Within r²SCAN, the 13 O atoms (those within 4 Å of the defect) at an O vacancy holding one H (charge +1; as H on metal; the missing O was bonded to 2 In and 1 Ga; nearest metals Ga at 2.0 Å, In at 2.1 Å, In at 2.7 Å, Ga at 3.0 Å and Zn at 3.3 Å) in amorphous InGaZnO4 of low density (5.53 g/cm³) (remark: not checked against measurements; a learned potential made the glass; without the cell's charged background, about 0.2 eV higher per unit of positive charge) is found to have a mean O 1s binding energy shift in the initial-state approximation, relative to the same atoms without the defect of 0.19 eV.